Relaxed structures from a DFT study of these cases:
- W on Ga's site with added H near the interface of amorphous Al2O3 on amorphous InGaZnO4
- W on Ga's site near the interface of amorphous Al2O3 on amorphous InGaZnO4

They can include metastable forms and reference structures, such as a clean host or a free molecule. Learned potentials proposed many of the starting structures, and made any amorphous part.

A periodic cell (Al52Ga19In20O158WZn20, charge +3), relaxed in r2SCAN:
270
Lattice="11 0 0 0 11 0 0 0 25.6374" pbc="T T T"
O 7.682 9.483 0.148
Zn 6.986 0.212 0.166
Ga 8.262 3.803 0.203
O 0.262 9.885 0.239
In 2.708 4.093 0.415
Zn 3.468 0.557 0.584
O 5.782 7.407 0.77
O 5.518 2.975 1.08
O 9.175 5.1 1.124
Ga 5.757 5.576 1.075
In 0.043 6.096 1.147
In 3.609 7.629 1.092
O 1.425 7.714 1.122
In 9.433 9.027 1.131
O 3.928 5.495 1.266
O 2.815 2.212 1.61
O 3.414 9.872 1.636
O 0.106 0.915 1.667
Zn 0.653 2.694 1.718
Zn 1.506 9.629 1.793
O 8.011 2.797 1.852
O 6.125 0.446 2.02
O 1.021 4.462 2.194
W 6.327 2.131 2.467
O 9.745 7.421 2.541
O 8.872 10.364 2.747
O 6.481 5.467 2.825
Zn 8.535 5.733 2.914
O 4.38 7.647 3.135
Ga 10.444 0.172 3.202
Ga 3.022 1.99 3.437
O 0.548 9.653 3.512
Zn 9.091 2.815 3.614
In 4.272 9.765 3.595
O 4.89 2.541 3.693
O 1.221 6.662 3.709
O 7.36 1.899 4.034
Ga 1.423 4.809 3.991
Ga 10.865 7.871 3.975
Zn 5.119 4.686 4.078
O 3.011 0.328 4.153
O 9.373 4.552 4.239
O 6.19 9.433 4.236
In 6.162 7.351 4.324
O 10.232 1.487 4.426
O 1.773 2.925 4.351
Zn 3.011 7.031 4.388
In 7.711 10.772 4.546
O 3.314 5.08 4.561
O 8.009 6.917 5.083
Zn 1.689 10.117 5.074
O 3.092 8.787 5.204
O 6.29 4.068 5.504
Ga 5.797 2.305 5.69
Zn 0.21 2.7 5.711
O 10.78 8.009 5.763
O 0.875 4.778 5.856
O 9.07 10.115 5.915
In 8.364 4.984 5.99
O 6.608 0.742 6.084
O 5.133 6.743 6.1
In 2.807 3.94 6.369
O 4.129 2.22 6.488
Zn 0.395 6.418 6.737
In 8.843 8.179 6.78
O 1.059 10.636 6.812
In 4.034 8.219 7.039
O 9.757 2.489 7.129
Zn 2.822 0.797 7.158
O 1.526 2.436 7.214
In 10.027 0.363 7.277
O 9.525 6.197 7.413
Zn 5.7 5.36 7.452
O 4.234 10.297 7.451
O 1.911 7.511 7.607
O 7.479 4.435 7.794
O 7.051 8.721 7.828
Ga 0.983 9.104 7.888
In 6.402 10.763 7.897
O 4.036 4.426 7.963
O 10.24 8.899 8.483
O 8.375 0.345 8.578
O 6.046 1.898 8.611
In 8.071 2.559 8.589
Ga 4.365 2.68 8.582
In 0.272 3.051 8.826
O 3.331 1.138 9.123
Zn 8.59 5.519 9.066
O 4.282 8.223 9.149
O 10.893 0.971 9.312
O 5.979 6.024 9.331
O 1.997 9.66 9.385
Ga 3.897 10.098 9.389
Zn 2.3 7.459 9.605
O 9.484 3.83 9.668
In 6.389 8.077 9.728
Zn 1.617 0.467 10.004
O 1.695 3.924 10.014
O 5.686 10.407 9.967
Ga 10.041 7.965 10.133
O 8.376 7.089 10.232
O 4.533 3.378 10.405
Ga 4.76 5.239 10.444
O 0.51 6.926 10.393
In 9.317 0.233 10.564
Zn 5.981 1.417 10.59
O 7.898 1.805 10.702
O 3.234 6.326 10.818
Ga 2.854 3.002 11.202
O 9.767 9.373 11.332
O 2.071 1.404 11.578
In 1.217 5.346 11.658
In 9.146 3.08 11.758
O 3.459 9.358 11.752
Zn 7.543 6.403 12.036
Ga 4.263 7.489 11.989
O 5.967 8.424 11.989
O 5.447 5.904 12.088
O 5.152 1.233 12.283
O 10.984 3.677 12.31
Zn 5.095 10.314 12.341
O 10.061 1.035 12.448
O 8.108 4.678 12.481
O 2.809 4.175 12.587
Ga 0.861 1.281 12.929
Ga 9.827 8.963 13.162
Ga 2.31 9.137 13.242
O 8.337 7.793 13.287
O 0.562 8.3 13.408
Zn 4.331 4.853 13.47
O 3.237 7.393 13.481
Ga 5.953 2.024 13.692
O 0.556 5.648 13.665
O 7.823 2.214 13.755
Ga 6.72 8.463 13.84
O 1.512 10.775 13.774
O 5.871 3.822 14.03
Al 0.033 4.028 14.12
Al 7.709 4.113 14.105
O 6.28 10.224 14.055
O 0.719 2.374 14.359
O 9.515 10.014 14.632
Al 0.632 7.035 14.667
In 9.302 1.115 14.82
O 9.387 3.863 14.877
O 3.113 9.296 15.046
O 7.419 5.636 15.063
O 5.696 7.647 15.233
O 4.097 5.731 15.315
Al 3.624 7.563 15.302
O 5.314 1.471 15.373
Al 1.915 10.498 15.513
O 10.203 7.307 15.647
O 3.031 3.413 15.748
O 1.967 6.82 15.75
Al 6.172 10.955 15.667
Al 5.782 5.756 15.847
O 0.658 4.277 16.002
Al 2.438 5.074 16.044
Al 8.637 6.544 16.024
Al 1.362 2.531 16.06
O 7.804 0.355 16.23
Al 9.816 9.043 16.173
O 2.212 1.016 16.262
O 8.136 8.286 16.32
O 0.505 9.712 16.3
Al 4.569 2.802 16.362
O 10.469 1.907 16.535
Al 9.739 3.607 16.687
O 5.691 4.154 16.769
O 5.517 9.786 16.792
Al 6.483 8.252 16.94
O 8.887 5.205 17.203
O 8.014 2.874 17.252
O 3.928 7.711 17.27
O 6.589 6.429 17.398
Al 7.216 4.398 17.626
O 2.74 10.236 17.731
Al 7.843 1.212 17.771
O 2.491 5.228 17.822
Al 4.171 9.35 17.831
O 4.255 1.992 17.884
O 1.505 2.609 18.023
Al 1.012 9.645 17.999
Al 2.615 1.099 18.096
Al 2.679 6.91 18.276
O 10.105 9.135 18.36
O 10.294 3.565 18.486
O 1.336 8.013 18.523
O 6.429 0.586 18.64
Al 10.831 1.815 18.587
Al 1.119 4.335 18.609
O 6.707 8.547 18.72
O 0.805 0.222 18.795
O 9.259 0.858 18.752
O 0.099 5.802 18.834
Al 9.432 5.115 19.161
Al 7.175 6.838 19.154
Al 10.671 7.491 19.201
O 7.431 4.811 19.341
O 8.919 6.905 19.31
Al 5.065 1.582 19.426
O 4.521 9.394 19.63
Al 9.431 10.307 19.562
Al 6.34 10.028 19.766
O 3.303 0.966 19.856
O 3.406 6.784 19.901
O 1.814 4.271 20.327
O 0.382 1.92 20.411
O 5.939 2.871 20.408
O 5.925 6.453 20.38
O 7.961 10.194 20.472
Al 0.904 0.204 20.664
Al 4.794 7.814 20.709
Al 6.13 4.685 20.769
O 2.044 9.787 20.834
O 5.534 0.414 20.876
O 9.743 4.782 20.893
O 0.091 7.524 20.941
Al 3.699 10.545 20.871
Al 2.895 5.514 21.009
O 10.405 10.308 21
Al 1.21 3.019 21.433
O 6.133 8.845 21.487
O 4.335 4.639 21.615
Al 6.58 1.72 21.72
Al 0.01 5.843 21.746
Al 1.645 8.183 21.73
O 3.573 8.175 22.016
O 1.763 6.276 22.136
Al 7.579 9.627 22.09
O 8.244 2.386 22.158
Al 8.882 4.243 22.343
O 7.154 4.863 22.331
O 0.897 0.457 22.501
O 2.611 2.456 22.454
O 0.306 3.917 22.625
O 3.771 10.927 22.694
Al 4.074 3.367 22.799
Al 10.555 10.194 22.793
O 7 0.13 22.996
O 5.555 2.405 23.033
O 9.025 9.054 22.959
O 9.774 5.952 23.068
Al 2.373 0.85 23.254
O 0.727 8.837 23.254
Al 4.13 7.912 23.636
Al 5.294 10.801 23.56
Al 8.66 1.725 23.745
Al 6.562 5.758 23.737
O 5.013 6.449 23.807
Al 9.283 7.463 23.764
O 9.895 0.496 24.139
O 9.239 3.561 24.183
O 7.593 7.135 24.227
O 5.373 9.143 24.201
Al 0.058 3.904 24.333
O 4.027 3.471 24.581
O 2.836 8.135 24.783
O 2.041 0.57 24.932
Al 5.595 2.558 24.872
Al 1.031 8.395 24.985
O 5.117 0.763 25.087
O 7.434 2.003 25.052
Al 6.587 8.27 25.143
O 6.659 4.68 25.243
O 1.052 5.091 25.178
O 10.273 7.624 25.247
Al 0.291 0.708 25.425
O 0.368 2.531 25.374

A periodic cell (Al52Ga19In20O158WZn20, charge +3), relaxed in r2SCAN:
270
Lattice="11 0 0 0 11 0 0 0 25.6374" pbc="T T T"
O 0.289 10.067 0.123
Ga 8.401 3.727 0.163
O 7.738 9.715 0.228
In 2.71 3.985 0.542
Zn 3.636 0.25 0.578
O 5.787 7.485 0.819
Zn 8.064 0.636 0.871
O 5.794 2.917 1.121
Ga 5.796 5.637 1.09
In 3.564 7.614 1.12
O 1.346 7.762 1.1
In 9.49 9.003 1.067
O 9.21 5.061 1.21
In 0.088 6.045 1.2
O 3.952 5.476 1.27
O 9.038 2.365 1.45
Zn 10.992 2.633 1.473
O 3.253 9.724 1.708
Zn 1.367 9.8 1.772
O 3.408 2.052 1.864
O 1.091 4.153 2.087
O 5.298 0.138 2.285
O 0.766 0.97 2.303
W 5.392 1.881 2.518
O 9.619 7.433 2.509
O 8.917 10.596 2.49
O 6.452 5.521 2.865
Zn 8.498 5.71 2.96
O 4.342 7.608 3.164
Ga 2.267 1.588 3.296
O 7.087 1.722 3.278
Ga 10.447 0.201 3.358
Zn 8.795 2.74 3.388
O 1.054 6.477 3.481
O 0.375 9.554 3.493
In 4.181 9.715 3.668
Ga 1.368 4.649 3.907
Ga 10.768 7.76 3.921
O 4.7 2.614 4.035
Zn 5.081 4.71 4.096
O 9.261 4.358 4.224
O 2.827 0.197 4.337
Zn 2.885 6.918 4.261
In 6.153 7.345 4.326
O 6.152 9.429 4.344
O 1.565 2.822 4.423
In 7.656 10.849 4.414
O 3.215 5.009 4.512
O 9.817 1.409 4.551
O 8.023 6.842 5.032
Zn 1.506 9.857 5.11
O 2.947 8.602 5.184
O 6.294 4.069 5.498
Zn 10.969 2.825 5.673
O 10.778 7.962 5.702
Ga 5.646 2.375 5.768
O 0.8 4.8 5.796
O 8.971 10.058 5.795
O 6.688 0.919 5.953
In 8.319 4.907 5.993
O 5.106 6.697 6.074
In 2.693 3.895 6.346
O 4.032 2.193 6.602
In 8.8 8.142 6.715
Zn 0.362 6.405 6.758
O 0.937 10.6 6.793
Zn 2.688 0.768 7.045
In 3.945 8.142 6.998
In 9.921 0.412 7.106
O 9.641 2.551 7.125
O 1.391 2.426 7.182
O 4.202 10.264 7.303
O 9.48 6.162 7.386
Zn 5.635 5.357 7.457
O 1.82 7.513 7.633
In 6.376 10.755 7.723
O 7.403 4.44 7.823
O 7.011 8.71 7.754
O 3.955 4.424 7.924
Ga 0.892 9.114 7.934
O 8.327 0.344 8.469
O 10.148 8.844 8.456
O 5.978 1.865 8.554
In 7.993 2.556 8.583
Ga 4.285 2.66 8.564
In 0.205 3.037 8.818
O 3.27 1.073 9.061
Zn 8.544 5.506 9.051
O 4.206 8.24 9.095
O 10.849 0.95 9.244
Ga 3.863 10.135 9.237
O 5.89 6.058 9.315
O 1.953 9.663 9.379
Zn 2.253 7.493 9.624
O 9.429 3.817 9.676
In 6.323 8.112 9.668
O 5.665 10.372 9.832
Zn 1.568 0.48 9.978
O 1.641 3.899 10.013
Ga 9.971 7.92 10.102
O 8.298 7.073 10.207
O 4.472 3.377 10.37
Ga 4.697 5.242 10.425
O 0.454 6.908 10.389
In 9.293 0.202 10.467
Zn 5.961 1.299 10.519
O 7.862 1.755 10.659
O 3.182 6.334 10.822
Ga 2.817 3.001 11.203
O 9.727 9.353 11.273
O 2.065 1.386 11.567
In 1.166 5.323 11.637
In 9.105 3.036 11.746
O 3.417 9.342 11.777
Zn 7.496 6.384 12.002
Ga 4.227 7.49 11.986
O 5.921 8.438 11.974
O 5.412 5.896 12.071
O 5.159 1.213 12.241
O 10.957 3.631 12.312
O 10.047 1.006 12.36
Zn 5.016 10.309 12.377
O 8.113 4.675 12.477
O 2.779 4.17 12.591
Ga 0.824 1.266 12.891
Ga 9.797 8.96 13.092
Ga 2.274 9.127 13.246
O 8.309 7.794 13.252
O 0.532 8.292 13.384
Zn 4.317 4.849 13.461
O 3.218 7.376 13.49
Ga 5.964 2.015 13.645
O 0.506 5.627 13.64
O 7.835 2.212 13.713
Ga 6.694 8.468 13.803
O 1.482 10.774 13.772
O 5.866 3.812 14.018
Al 0 4.005 14.111
Al 7.704 4.117 14.099
O 6.266 10.228 14.054
O 0.616 2.307 14.371
Al 0.619 7.016 14.63
O 9.508 10.039 14.551
In 9.342 1.156 14.803
O 9.367 3.835 14.898
O 7.424 5.637 15.063
O 3.074 9.288 15.053
O 5.702 7.654 15.23
O 5.337 1.483 15.343
O 4.101 5.729 15.319
Al 3.607 7.557 15.298
Al 1.884 10.501 15.509
O 10.19 7.31 15.604
O 3.023 3.406 15.726
O 1.948 6.806 15.724
Al 6.2 10.973 15.662
Al 5.789 5.77 15.846
O 0.655 4.266 15.976
Al 2.433 5.07 16.029
Al 8.634 6.55 16.035
Al 9.803 9.054 16.044
Al 1.343 2.526 16.059
O 7.845 0.378 16.213
O 2.195 1.016 16.257
Al 4.586 2.818 16.322
O 8.152 8.311 16.315
O 0.454 9.741 16.311
O 10.478 1.919 16.587
Al 9.747 3.621 16.715
O 5.707 4.167 16.77
O 5.524 9.807 16.787
Al 6.493 8.271 16.928
O 8.915 5.223 17.217
O 8.035 2.899 17.28
O 3.932 7.721 17.257
O 6.623 6.446 17.392
Al 7.231 4.423 17.645
O 2.722 10.239 17.725
Al 7.896 1.227 17.763
O 4.266 1.989 17.836
O 2.492 5.242 17.803
Al 4.166 9.367 17.812
O 1.526 2.618 18.038
Al 0.982 9.65 18.011
Al 2.631 1.104 18.082
Al 2.697 6.917 18.276
O 10.325 3.581 18.524
O 1.363 8.023 18.526
O 10.165 9.152 18.479
O 6.466 0.614 18.606
Al 10.864 1.835 18.607
Al 1.155 4.348 18.639
O 6.736 8.568 18.704
O 0.829 0.24 18.832
O 9.29 0.892 18.791
O 0.132 5.805 18.916
Al 9.454 5.119 19.226
Al 7.21 6.863 19.157
Al 10.701 7.509 19.244
O 8.95 6.912 19.348
Al 5.087 1.619 19.372
O 7.454 4.843 19.361
O 4.543 9.427 19.612
Al 9.488 10.347 19.603
Al 6.384 10.06 19.729
O 3.346 0.982 19.837
O 3.438 6.806 19.894
O 1.925 4.28 20.31
O 5.899 2.955 20.36
O 5.949 6.499 20.378
O 0.488 1.929 20.508
O 8.002 10.184 20.465
Al 0.978 0.235 20.687
Al 4.807 7.846 20.704
O 5.598 0.477 20.831
Al 6.136 4.754 20.808
Al 3.798 10.591 20.874
O 9.758 4.745 20.953
Al 2.945 5.551 21.029
O 0.134 7.567 20.97
O 2.11 9.874 20.954
O 10.467 10.409 21.048
Al 1.342 3.072 21.455
O 6.125 8.891 21.463
Al 6.521 1.842 21.648
O 4.368 4.689 21.679
Al 0.038 5.851 21.781
Al 1.698 8.184 21.771
O 3.616 8.155 22.043
O 1.801 6.305 22.135
Al 7.587 9.595 22.059
O 8.183 2.393 22.156
Al 8.85 4.251 22.406
O 7.151 4.924 22.38
O 2.73 2.457 22.461
O 0.491 4.019 22.627
O 3.947 10.915 22.682
O 0.948 0.447 22.843
Al 10.517 10.084 22.77
Al 4.13 3.451 22.914
O 9.023 8.986 22.886
O 7.085 0.116 23.003
O 9.784 6.013 23.047
O 5.593 2.445 23.058
Al 2.605 0.859 23.264
O 0.744 8.818 23.259
Al 8.375 1.361 23.591
Al 4.185 7.89 23.673
Al 5.411 10.791 23.679
Al 6.605 5.804 23.841
Al 9.268 7.463 23.786
O 5.012 6.396 23.857
O 9.778 0.371 23.973
O 9.31 3.726 24.149
O 5.428 9.122 24.225
Al 0.098 3.884 24.294
O 7.596 7.229 24.34
Al 0.474 0.658 24.737
O 4.088 3.438 24.705
O 2.86 8.146 24.791
Al 5.67 2.465 24.923
O 2.284 0.647 24.951
O 7.504 1.992 25.037
Al 1.054 8.417 24.994
O 5.14 0.765 25.107
O 0.38 2.379 25.212
O 1.069 5.01 25.237
O 10.292 7.672 25.231
O 6.764 4.732 25.328
Al 6.657 8.439 25.289

A periodic cell (Al52Ga19In20O158WZn20, charge +3), relaxed in r2SCAN:
270
Lattice="11 0 0 0 11 0 0 0 25.6374" pbc="T T T"
O 0.32 10.108 0.142
Ga 8.435 3.721 0.22
O 7.657 9.546 0.223
Zn 7.056 0.313 0.5
In 2.634 4.04 0.48
Zn 3.654 0.323 0.586
O 5.747 7.382 0.787
O 9.087 5.244 1.107
Ga 5.761 5.545 1.091
In 3.558 7.604 1.126
O 1.359 7.799 1.117
In 9.479 9.117 1.102
O 5.791 3.007 1.179
In 0.03 6.112 1.2
O 3.914 5.45 1.264
O 9.127 2.54 1.514
Zn 0.032 2.634 1.486
O 3.332 9.765 1.702
Zn 1.424 9.834 1.786
O 3.486 1.952 1.891
O 5.585 0.185 2.121
O 1.102 4.195 2.07
O 0.812 0.977 2.314
O 9.646 7.481 2.511
W 5.462 1.925 2.552
O 8.917 10.56 2.59
O 6.434 5.495 2.861
Zn 8.492 5.746 2.946
O 4.347 7.611 3.156
Ga 2.314 1.59 3.319
Ga 10.461 0.22 3.351
O 7.094 1.86 3.391
Zn 8.86 2.777 3.404
O 1.073 6.5 3.494
O 0.434 9.582 3.505
In 4.211 9.718 3.661
Ga 1.385 4.669 3.898
Ga 10.795 7.8 3.921
O 4.668 2.587 4.06
Zn 5.087 4.707 4.121
O 9.28 4.427 4.221
Zn 2.894 6.933 4.277
In 6.151 7.351 4.325
O 6.165 9.443 4.312
O 2.889 0.201 4.352
O 1.596 2.842 4.412
In 7.69 10.856 4.403
O 3.228 5.025 4.521
O 9.87 1.433 4.569
O 8.017 6.866 5.033
Zn 1.545 9.877 5.124
O 2.982 8.615 5.191
O 6.289 4.069 5.521
Zn 0 2.829 5.679
O 10.79 7.983 5.706
Ga 5.656 2.365 5.771
O 0.817 4.805 5.795
O 8.972 10.077 5.829
O 6.685 0.898 5.947
In 8.329 4.93 5.989
O 5.117 6.706 6.079
In 2.71 3.906 6.35
O 4.045 2.201 6.623
Zn 0.373 6.416 6.744
In 8.813 8.158 6.72
O 0.959 10.613 6.803
In 3.963 8.15 7.012
In 9.939 0.428 7.112
Zn 2.706 0.776 7.067
O 9.661 2.566 7.137
O 1.408 2.436 7.186
O 4.218 10.272 7.322
O 9.493 6.181 7.384
Zn 5.65 5.357 7.457
O 1.835 7.521 7.636
In 6.396 10.762 7.731
O 7.425 4.456 7.823
O 7.019 8.716 7.763
O 3.965 4.438 7.935
Ga 0.906 9.122 7.937
O 8.342 0.36 8.48
O 10.164 8.856 8.466
O 5.996 1.878 8.558
In 8.01 2.572 8.588
Ga 4.301 2.672 8.57
In 0.219 3.048 8.821
O 3.287 1.084 9.079
Zn 8.564 5.522 9.05
O 4.22 8.247 9.111
O 10.865 0.964 9.256
O 5.904 6.064 9.318
Ga 3.878 10.143 9.252
O 1.966 9.669 9.386
Zn 2.261 7.5 9.628
O 9.445 3.834 9.684
In 6.337 8.118 9.675
O 5.681 10.383 9.846
Zn 1.582 0.486 9.988
O 1.654 3.905 10.021
Ga 9.985 7.932 10.108
O 8.312 7.084 10.214
O 4.487 3.386 10.377
Ga 4.706 5.252 10.425
O 0.465 6.917 10.399
In 9.305 0.216 10.475
Zn 5.975 1.315 10.523
O 7.875 1.772 10.667
O 3.19 6.342 10.828
Ga 2.832 3.006 11.208
O 9.738 9.367 11.28
O 2.075 1.394 11.577
In 1.181 5.33 11.642
In 9.117 3.054 11.749
O 3.428 9.355 11.783
Zn 7.506 6.394 12.005
Ga 4.236 7.501 11.99
O 5.931 8.447 11.981
O 5.421 5.908 12.074
O 5.17 1.226 12.245
O 10.969 3.64 12.321
O 10.053 1.018 12.377
Zn 5.034 10.32 12.37
O 8.125 4.689 12.487
O 2.791 4.175 12.597
Ga 0.833 1.28 12.899
Ga 9.808 8.969 13.097
O 8.32 7.803 13.26
Ga 2.285 9.142 13.252
O 0.544 8.303 13.39
Zn 4.328 4.861 13.463
O 3.229 7.391 13.497
Ga 5.971 2.028 13.65
O 7.841 2.225 13.723
O 0.527 5.634 13.65
Ga 6.703 8.478 13.807
O 1.487 10.785 13.78
O 5.874 3.824 14.025
Al 0.011 4.015 14.118
Al 7.713 4.127 14.106
O 6.277 10.238 14.058
O 0.629 2.32 14.381
Al 0.632 7.027 14.634
O 9.519 10.048 14.557
In 9.349 1.164 14.803
O 9.378 3.847 14.905
O 7.433 5.646 15.073
O 3.08 9.301 15.063
O 5.712 7.666 15.237
O 5.345 1.494 15.348
O 4.109 5.741 15.324
Al 3.616 7.571 15.304
Al 1.888 10.512 15.516
O 10.201 7.32 15.605
O 3.032 3.417 15.735
O 1.957 6.819 15.734
Al 6.208 10.985 15.663
Al 5.796 5.784 15.852
O 0.663 4.277 15.992
Al 2.444 5.082 16.036
Al 8.646 6.56 16.038
Al 9.814 9.063 16.047
Al 1.353 2.536 16.068
O 7.852 0.387 16.219
O 2.203 1.024 16.268
Al 4.596 2.83 16.327
O 8.165 8.32 16.326
O 0.462 9.75 16.326
O 10.486 1.927 16.595
Al 9.757 3.631 16.72
O 5.714 4.18 16.775
O 5.535 9.82 16.793
Al 6.504 8.284 16.934
O 8.924 5.234 17.223
O 8.043 2.908 17.285
O 3.941 7.735 17.264
O 6.628 6.46 17.4
Al 7.241 4.434 17.642
O 2.732 10.251 17.744
Al 7.904 1.236 17.768
O 4.277 2.001 17.843
O 2.502 5.254 17.81
Al 4.176 9.38 17.818
O 1.534 2.627 18.049
Al 0.99 9.661 18.026
Al 2.643 1.115 18.091
Al 2.707 6.93 18.282
O 10.332 3.591 18.531
O 1.374 8.035 18.547
O 10.175 9.159 18.497
O 6.475 0.622 18.618
Al 10.869 1.842 18.61
Al 1.159 4.362 18.635
O 6.745 8.582 18.714
O 0.832 0.248 18.848
O 9.294 0.899 18.8
O 0.136 5.819 18.912
Al 9.462 5.131 19.228
Al 7.218 6.877 19.16
Al 10.707 7.518 19.258
Al 5.099 1.628 19.379
O 7.458 4.852 19.36
O 8.956 6.921 19.357
O 4.556 9.439 19.622
Al 9.494 10.356 19.614
Al 6.394 10.074 19.74
O 3.365 0.994 19.844
O 3.454 6.817 19.898
O 1.923 4.296 20.311
O 5.91 2.96 20.365
O 5.962 6.514 20.387
O 0.479 1.941 20.513
O 8.01 10.19 20.479
Al 0.967 0.247 20.707
Al 4.818 7.859 20.714
Al 6.144 4.759 20.788
O 5.615 0.488 20.852
Al 3.798 10.597 20.874
O 9.764 4.767 20.961
Al 2.949 5.564 21.026
O 0.132 7.568 20.988
O 2.11 9.892 20.962
O 10.463 10.411 21.068
Al 1.341 3.084 21.447
O 6.128 8.91 21.493
Al 6.537 1.855 21.661
O 4.372 4.698 21.671
Al 0.05 5.854 21.803
Al 1.694 8.2 21.78
O 3.611 8.185 22.038
O 1.815 6.317 22.143
Al 7.601 9.612 22.078
O 8.199 2.394 22.156
O 7.162 4.905 22.348
O 2.734 2.465 22.436
Al 8.855 4.231 22.395
O 0.498 4.026 22.628
O 3.954 10.938 22.686
O 0.954 0.467 22.838
Al 10.511 10.095 22.793
Al 4.124 3.455 22.896
O 9.021 8.979 22.914
O 7.111 0.134 23.04
O 5.606 2.485 23.067
O 9.819 5.985 23.104
Al 2.603 0.876 23.246
O 0.749 8.837 23.271
Al 8.433 1.437 23.643
Al 5.423 10.796 23.648
Al 4.162 7.903 23.666
Al 6.584 5.754 23.798
O 5.021 6.423 23.821
Al 9.275 7.449 23.815
O 9.804 0.39 23.981
O 9.294 3.636 24.144
O 5.41 9.131 24.236
Al 0.076 3.912 24.289
O 7.596 7.142 24.306
Al 0.496 0.685 24.75
O 4.053 3.443 24.695
O 2.851 8.144 24.796
O 2.322 0.652 24.933
Al 5.719 2.629 24.923
Al 1.049 8.452 25.015
O 5.258 0.792 25.124
O 7.497 1.986 25.092
O 0.467 2.424 25.206
O 6.677 4.606 25.241
O 0.997 5.083 25.223
Al 6.605 8.29 25.233
O 10.275 7.744 25.26
